AlH3(N(CH3)3) adsorbed on Al/Ir-terminated IrAl(110) precovered with 15.6 Ir per nm², surface cell area 1.02 nm²
functional: rev-vdW-DF2
remark: a bond is so stretched that an adsorbate may be little more than its pieces; an adsorbed state may be short-lived; it may split as it lands
shortest adsorbate-to-substrate Al–Ir bond distance: 2.35 Å
shortest adsorbate-to-substrate H–Ir bond distance: 1.62 Å
aluminum–nitrogen bond length in the adsorbate: 1.98 Å
carbon–nitrogen bond length in the adsorbate: 1.49 Å
maximum Al-H bond length within the adsorbate: 1.96 Å